Computed values

Formula; Symmetry; System; Theory; Remark; Result
S at the coincidence interface of Mo(110) with N-terminated wurtzite AlN(000-1); -; one solute atom per 0.84 nm², matched at 6:5 surface cells, rotated by 19.5°, AlN strained by 1.4% and -0.6%; RPBE; "the same calculation in r2SCAN missed its lab check; an idealized interface, with no sites tried inside the AlN; includes a transfer of charge that parted faces wouldn't have"; Rice-Wang change in the work of separation per solute atom (negative if embrittling) (solute on the AlN fracture surface) -0.69 eV
short-circuited Mo(110)/Hf₀.₅Zr₀.₅O₂(001)/Mo(110) capacitor with a polar Pca2_1 film; -; 8-cation-plane ordered-alloy film, bcc Mo electrodes strained to the film's in-plane lattice, abrupt monodomain model, P referenced to cubic fluorite, P pointing up (bottom to top), one H interstitial between cation planes 3 and 4 counted from the bottom, 1 per 79 Å², charge-neutral supercell, layers numbered from the interface P points away from; r²SCAN+rVV10; not checked against measurements; "defect-induced band shift relative to the Fermi level in cation plane 7 -0.08 eV; defect-induced band shift relative to the Fermi level in cation plane 8 -0.01 eV"
polar Pca2₁ HfO₂ containing Sc on 6.25% of cation sites together with compensating O-site vacancies on 1.56% of O sites; -; ε = -2% (biaxial), (001) film, Hf₃₀Sc₂O₆₃ SQS supercell, uniform P reversal along the tetragonal-mediated path; HSE06 on r²SCAN+rVV10 geometries; -; calculated band gap (at the transition state) 5.7 eV
gaseous IrO(CH2CHCH2)(CO)3; -; -; ωB97X-D3(BJ); a species has a lower, rearranged form; dipole moment 3.56 D
TiN/o-Hf₀.₅Zr₀.₅O₂/TiN stack in short circuit ((001)-oriented Pca2_1 film, Ti-terminated (111) electrodes); -; 8 cation planes thick, ordered alloy, rock-salt TiN strained to fit the film, abrupt single-domain model, polarization counted from cubic fluorite, with Sc in place of all the outermost cations and 1/2 O removed for each outermost cation at its top interface, at the bottom electrode; PBEsol on r²SCAN+rVV10 geometries; "the same calculation in r2SCAN+rVV10 missed its lab check; a band edge may be pinned at the Fermi level; electrons in the film probably pin an interface's barrier; includes any change in the interface's bonding"; change in the electron barrier on polarization switching (pointing away from the electrode minus toward it) 0.39 eV
β-gallium sesquioxide; -; substitutional zinc on the gallium site neighboring substitutional indium on the gallium site, charge 0, spin 1/2, on the Ga site with 4 O at a mean 1.84 Å and the Ga site with 6 O at a mean 2.00 Å, about Cs symmetry, nucleus: In with 6 O at 2.07 to 2.20 Å, part of the defect, 3.7 Å from the atom with the most spin; r²SCAN on HSE06 geometries; the isotropic part lacks core polarization; "isotropic ¹¹⁵In hyperfine coupling a -14.1 MHz; axial ¹¹⁵In hyperfine coupling b (A∥ = a + 2b) -0.52 MHz"
the gas-phase protolysis Mo(CH2CHCH2)Cp(CO)2 + CH3CH(CH3)OH → Mo(CH3CH(CH3)O)Cp(CO)2 + CH3CHCH2; -; -; ωB97X-D3(BJ); -; "activation entropy at 298 K and 1 bar (from separated reactants, singlet path) -184.2 J/(mol K); zero-point contribution to the activation enthalpy (from separated reactants, singlet path) -10.6 kJ/mol"
a-In–Ga–Zn–O with cation ratio In:Ga:Zn = 1:2:1; -; "metal with a share of the trapped electrons at an O vacancy holding one H (charge -1; with two electrons trapped on metals)"; DFT-r2SCAN; "such values missed their lab check; a learned potential made the glass; some sites may ionize in a larger cell; some sites aren't minima in HSE06; some sites include a lasting rearrangement of the glass; most sites are probably less stable than at charge +1"; "size of the quadrupole coupling C_Q of ⁷¹Ga (mean over 21 sites where that is Ga) 21.4 MHz; size of the quadrupole coupling C_Q of ⁷¹Ga (lowest of 21 sites where that is Ga) 6.5 MHz; size of the quadrupole coupling C_Q of ⁷¹Ga (highest of 21 sites where that is Ga) 33.2 MHz; scatter (1σ) of the size of the quadrupole coupling C_Q of ⁷¹Ga (over 21 sites where that is Ga) 8.1 MHz"
diffusion of the interstitial N in bulk Al3Sc; -; -; DFT-PBEsol; the same calculation in r2SCAN missed its lab check; migration barrier 1.10 eV
H interstitial in amorphous In-Hf-Zn-O (In:Hf:Zn = 3:1:2); -; realization no. 4 of the 145-atom cell; DFT-r2SCAN; "a learned potential made the glass; not checked against measurements; the RPA puts such levels lower in energy"; "transition level below conduction band (+1/-1, between each charge's most stable site, counting only the hydride at -1) -0.65 eV; transition level below conduction band (+1/-1, between each charge's most stable site) -0.56 eV"
fluorinated (111)-oriented slab of bixbyite In₂O₃ with 3.4 × 10¹⁴ fluorine atoms per cm²; -; ligand transfer F* + Ga(NMe2)3 → NMe2* + GaF(NMe2)2, which hands NMe2 to a top In atom (originally bonded to 3 O and 3 F), 1.78 nm² surface cell; r²SCAN+rVV10; the reagent may bind far more strongly at the surface's O; "zero-point correction to the activation barrier (from the adsorbed state) -0.03 eV; zero-point correction to the adsorption energy before reaction 0.01 eV"
aqueous conversion of [Cu(C3H4N2)3(H2O)2]²⁺ (square pyramidal, doublet, ligand bound by 3 ring N, protonated at ring N ×3) to [Cu(C3H4N2)3(H2O)]²⁺ (square planar, doublet, ligand bound by 3 ring N, protonated at ring N ×3); -; "balanced by liquid water; ligand, in any protonation state: imidazole"; ωB97M-V/SMD//B3LYP-D4 with no outer waters; not checked against measurements; standard Gibbs energy change at 25 °C 12.2 kJ/mol
bare θ-TaN(0001), ending in Ta; -; ordered monolayer of the carboxylic acid C19H38O2 (R-COOH → RCOO* + ½ H2, R = octadecyl), 3.84 molecules per nm², 2 per cell; optB88-vdW on rev-vdW-DF2 geometries; "not checked against measurements; the uncoated surface has a lower, rebuilt form; a carboxylate has bent over, and binds through its carbon too; a packing with broken molecules is lower, so the layer may not last"; reaction energy per molecule (from the uncoated surface and the gas, negative if favourable) -5.33 eV
gallium mononitride (GaN); -; substitutional zinc on the gallium site neighboring substitutional fluorine on the nitrogen site, charge +1, atom: F with 3 Ga at 2.12 to 2.18 Å and 1 Zn at 2.43 Å, part of the defect; HSE06 ΔSCF on r²SCAN geometries; such values missed their lab check, which had only other elements; core-level F 1s binding-energy shift (relative to F on N's site at charge +2) -0.49 eV
p(2×2) asymmetric-dimer phase of clean Si₀.₅Ge₀.₅(100); -; "surface Ge atom (bonded to Si and 2 Ge, and to Si of the adsorbate; 0.4 Å below the adsorbate-free surface's top heavy atom) beside intact adsorbed Si2Cl6, adsorbate coverage of 0.82 per nm²"; r²SCAN ΔSCF on r²SCAN+rVV10 geometries; "its lab check passed, but had no case like this; one random arrangement of the alloy; a 3p hole stands in for the 3d one; at best metastable, as a reacted form is lower"; "core-level Ge 3d5/2 binding energy (from the vacuum level of the adsorbate-free surface, calibrated to one measured line) 34.00 eV; core-level Ge 3d5/2 binding-energy shift (relative to the substrate's own line) 0.08 eV; initial-state part of the Ge 3d5/2 shift (relative to the substrate's own line) 0.10 eV; final-state (screening) part of the Ge 3d5/2 shift (relative to the substrate's own line) -0.02 eV"
Ti-doped polar orthorhombic Hf₀.₅Zr₀.₅O₂ (Pca2₁) with Ti on 12.5% of cation sites; -; (001)-oriented film at -2% biaxial strain, single Hf₁₄Zr₁₄Ti₄O₆₄ special quasirandom structure; r²SCAN+rVV10; -; "mean Born effective charge of Ti 5.23 e; mean Born effective charge of Hf 5.31 e; mean Born effective charge of Zr 5.38 e; mean Born effective charge of O -2.66 e"
unsupported (111) nanosheet comprising 5 cationic layers of orthorhombic Pca21-HfO₂; -; P ∥ c, 2 × (O → 2 F) per face, 45 Å² cell; PBEsol on r²SCAN+rVV10 geometries; "not checked against measurements; includes the effect of the field from its faces' net charge"; "excess energy per surface area (mean of both faces, relative to the crystal and free HF and H2O at 0 K) 0.034 J/m²; energy relative to the bulk monoclinic (P21/c) phase and free HF and H2O at 0 K 69.6 meV per cation"
Ti(cyclo[CCHCHCHCH])Cp adsorbed on Si/Ti-terminated C54-TiSi2(131) (axes a < b < c); -; -; r²SCAN+rVV10//rev-vdW-DF2; "the same calculation in rev-vdW-DF2 missed its lab check; an adsorbate's ring lies on the surface, and has nearly left its metal"; formation energy (against Ti(s), CH4(g) and H2(g)) 8.95 eV
InGaZnO4; P2/m; Sn on In's site next to a vacancy of Zn, with its cations ordered, on the In site with 6 O neighbours at a mean 2.19 Å, net spin 1 μB at charge 0 and 0 μB at charge -1; DD-r²SCAN; one charge is never the lowest (negative U); "mass-weighted displacement ΔQ between the charge states (0/-1) 4.20 amu^½ Å; largest displacement of an atom between the charge states (0/-1) 0.29 Å"
the reaction Ru(CO)4* + O* → Ru(CO)3* + CO2* on Ru(0001) precovered with 5.0 O per nm²; -; 1.59 nm² cell; harmonic transition-state theory on r²SCAN+rVV10//rev-vdW-DF2; "the same calculation in rev-vdW-DF2 missed its lab check on clean surfaces' barriers; a ligand is bound by another atom than usual; the barrier may be too low, as DFT didn't follow the whole path; DFT didn't follow the whole path; may be too fast, as any rise to the separated fragments isn't counted"; "log10 of the forward rate constant in s⁻¹ (200 °C, per site at unit coverages) -5.7; log10 of the forward rate constant in s⁻¹ (300 °C, per site at unit coverages) -2.3; log10 of the forward rate constant in s⁻¹ (400 °C, per site at unit coverages) 0.2"
aluminium nitride (AlN); P6₃mc; (11-22) cleavage, wurtzite, corrugated cut with the two sides interlocking by 0.31 Å, Al-terminated on one side and N-terminated on the other; DFT-r2SCAN; "this cut was chosen for its relaxed work, and a flat one may break fewer bonds; on a k-mesh that may miss the band edges"; "calculated band gap (at a rigid opening of 0.15 Å) 4.78 eV; calculated band gap (at a rigid opening of 0.3 Å) 4.46 eV; calculated band gap (at a rigid opening of 0.45 Å) 4.05 eV; calculated band gap (at a rigid opening of 0.6 Å) 3.61 eV; calculated band gap (at a rigid opening of 0.64 Å) 3.49 eV; calculated band gap (at a rigid opening of 0.8 Å) 3.00 eV"
amorphous In-Zn oxide (In:Zn = 5:1); -; "In atom (bonded to 5 O and 1 H; to 5 O without the defect; 1.80 Å from the defect) at an O vacancy holding one H (charge +1; as H on metal; the missing O was bonded to 3 In and 1 Zn; nearest metals In at 1.8 Å, In at 2.0 Å, Zn at 2.2 Å, In at 2.4 Å and In at 3.4 Å)"; LAK on r²SCAN geometries; "such values missed their lab check, which had only other elements; a learned potential made the glass; includes a lasting rearrangement of the glass"; quadrupole coupling C_Q of ¹¹⁵In -163 MHz
Zn₂SnO₄ (P₄₁₂₂) with 12.5% Ta substitution for Sn (1.5×10²¹ cm⁻³); -; periodically repeated neutral dopants, lattice constants fixed at the undoped r2SCAN values, no SOC; LAK on r²SCAN geometries; not checked against measurements; number of free electrons per dopant 1
the reaction SiH2I2* → SiHI2* + H* on Si-terminated tetragonal WSi2(112) precovered with 14.5 Si per nm²; -; 1.24 nm² cell; RPBE//rev-vdW-DF2; "not checked against measurements; the surface itself rearranges; the layer rearranges into a lower form than its reference; an adsorbed state may be short-lived; the search may have missed a lower arrangement of the layer"; reaction energy (each species adsorbed separately) -1.22 eV
β-Si3N4(0001) with 6.0 NH2 and 6.0 NH per nm²; -; "reaction N-H* + N-AlMe(OiPr)* → (N)2Al(OiPr)* + CH4 (later ligand exchange; following N-H* + AlMe2(OiPr) → N-AlMe(OiPr)* + CH4; the grafted Al is bonded to one N and two NH2 of the surface), 1.50 nm² cell"; r²SCAN+rVV10; "other bonds change too; charges from the smooth valence density"; "Bader charge of the reacting Al atom at the transition state 2.42 e; Bader charge of the reacting C atom at the transition state -0.56 e"
zinc monoxide (ZnO); -; oxygen vacancy neighboring substitutional silver on the zinc site, lowest-energy structure taken separately for each charge; HSEsol; not checked against measurements; "relaxation volume (charge -1, Fermi level at the valence band top) -4.0 Å³; relaxation volume (charge -1, Fermi level at the conduction band bottom) -6.3 Å³; slope of the formation energy with tensile biaxial strain in the (001) plane (charge -1, Fermi level at the valence band top) 63 meV/%; slope of the formation energy with tensile strain under uniaxial stress along [100] (charge -1, Fermi level at the valence band top, minimum over orientations) 17 meV/%; slope of the formation energy with tensile strain under uniaxial stress along [100] (charge -1, Fermi level at the valence band top, maximum over orientations) 17 meV/%"
HCOOH on clean hexagonal La₂O₃(0001); -; intact molecule, surface coverage 0.83 nm^-2; r²SCAN+rVV10; "at best metastable, as a reacted form is lower in r2SCAN+rVV10; a bond of the surface opens"; adsorption energy (negative if bound) -1.11 eV
the gas-phase dissociative ionization e⁻ + Hf(NMe2)(OMe) → Hf(OMe) + NMe2⁺ (rearranged) + 2 e⁻; -; -; PBE0-D3(BJ)//ωB97X-D3(BJ); not checked against measurements; thermochemical threshold energy at 0 K 9.65 eV
vacancy on the C site near the SiO₂-on-4H-SiC(1-100) interface; -; on the 4H-SiC side, 1.2 Å from interface 2, site with 4 Si nearest neighbors; DFT-r2SCAN; "one site in one model; the carrier is trapped on other atoms nearby; involves a charge that breaks a bond of the interface's own; the same calculation in HSE06 missed its lab check"; effective correlation energy U (charge -1) -0.10 eV
Hf₀.₅Zr₀.₅O₂ in the tetragonal P42/nmc structure with Er replacing 6.25% of the cations, charge-balanced by vacancies on 1.56% of the O sites; -; film constrained in plane to the (111) net of the polar phase, biaxially strained by 0%, own lowest-energy orientation, alloy modeled by one Hf₁₅Zr₁₅Er₂O₆₃ SQS; r²SCAN+rVV10; this method missed its lab check; energy relative to the polar Pca21 film 21.9 meV per formula unit
gas-phase reaction Mo(MeCp)(CO)(NO) + C6H5OH → MoH(OC6H5)(MeCp)(CO)(NO); -; "second reactant: a molecular model of a phenolic hydroxyl; surface modeled: an oxidised carbon mask, or a resist"; transition-state theory with Eckart tunneling on PBE0-D3(BJ)//ωB97X-D3(BJ); "not checked against measurements; overstated, as the saddle lies below the reactants"; "log10 of the rate constant in cm³ molecule⁻¹ s⁻¹ (100 °C, high-pressure limit) -12.8; log10 of the rate constant in cm³ molecule⁻¹ s⁻¹ (200 °C, high-pressure limit) -13.5; log10 of the rate constant in cm³ molecule⁻¹ s⁻¹ (300 °C, high-pressure limit) -13.9; log10 of the rate constant in cm³ molecule⁻¹ s⁻¹ (400 °C, high-pressure limit) -14.2"
hydroxyl-covered (0001) face of alpha-Al₂O₃ bearing 15.3 bridged OH groups per square nanometre; -; "C atom (in a molecule with no bond to the surface; bonded to 3 H and O) of intact adsorbed Hf(MeCp)2Me(OMe), adsorbate coverage of 0.73 per nm²"; PBEsol ΔSCF on r²SCAN+rVV10 geometries; its lab check passed, but had no case like this; core-level C 1s binding energy (from the vacuum level of the adsorbate-free surface, calibrated to one measured line) 290.53 eV